Computed values

Sr3Pd3Zn2 (space group Cmcm, no. 63) by r2SCAN => nearest neighbours (Pd–Zn) 2.60 Å, nearest neighbours (Sr–Pd) 3.08 Å
Ti8CoPd3 (space group P4/mmm) by r2SCAN => nearest neighbours (Ti–Co) 2.62 Å, nearest neighbours (Ti–Pd) 2.73 Å
WPt9Ga2 (space group P4/mmm, no. 123) by r2SCAN => nearest neighbours (Pt–Ga) 2.69 Å, nearest neighbours (Pt–Pt) 2.74 Å, nearest neighbours (W–Pt) 2.74 Å
Ir2CuZn5 (space group I4/mmm, no. 139) by r2SCAN => nearest neighbours (Cu–Zn) 2.65 Å, nearest neighbours (Ir–Zn) 2.65 Å, nearest neighbours (Zn–Zn) 2.65 Å
La2CoAu (space group R-3m, no. 166) by r2SCAN => nearest neighbours (La–Co) 2.81 Å, nearest neighbours (La–Au) 3.17 Å
C10H8Br2CuI2N2 (space group C2/c, no. 15) by r2SCAN+rVV10 => nearest neighbours (H–C) 1.08 Å, nearest neighbours (N–C) 1.33 Å, nearest neighbours (N–Cu) 1.95 Å, nearest neighbours (C–I) 2.11 Å, nearest neighbours (Cu–Br) 2.42 Å
MoNi5Pt6 (space group Cmmm, no. 65) by r2SCAN => nearest neighbours (Ni–Pt) 2.62 Å, nearest neighbours (Mo–Pt) 2.65 Å
Y4PtTe2Se (space group P2/m, no. 10) by r2SCAN+rVV10 => nearest neighbours (Y–Pt) 2.78 Å, nearest neighbours (Y–Se) 2.90 Å, nearest neighbours (Y–Te) 3.08 Å
TaMnGaC (space group P63mc, no. 186) by r2SCAN => nearest neighbours (Mn–C) 2.09 Å, nearest neighbours (Ta–C) 2.14 Å, nearest neighbours (Mn–Ga) 2.65 Å
Y3Al4Sn2 (space group P-62m, no. 189) by r2SCAN => nearest neighbours (Al–Al) 2.76 Å, nearest neighbours (Y–Al) 2.87 Å, nearest neighbours (Al–Sn) 2.89 Å
NbRuRhGe (space group I-4m2) by r2SCAN => nearest neighbours (Nb–Rh) 2.72 Å, nearest neighbours (Nb–Ru) 2.72 Å, nearest neighbours (Ru–Ge) 2.72 Å
BaIn4Se7 (space group Pmn21, no. 31) by r2SCAN+rVV10 => nearest neighbours (In–Se) 2.55 Å, nearest neighbours (Ba–Se) 3.47 Å